Computed values

formula, system, theory, remark, ΔE_elec of reaction [eV], "free energy of reaction, ΔG_r, at 200 °C and a partial pressure of 1 bar for each gas [eV]", "free energy of reaction, ΔG_r, at 300 °C and a partial pressure of 1 bar for each gas [eV]", "free energy of reaction, ΔG_r, at 400 °C and a partial pressure of 1 bar for each gas [eV]"
the reaction MoF6(g) + 3 chd(g) → Mo(s) + 3 C6H6(g) + 6 HF(g), "chd: 1,3-cyclohexadiene", r2SCAN+rVV10//rev-vdW-DF2, "this method missed its lab check, putting depositions too far uphill", 1.15, -2.26, -2.92, -3.59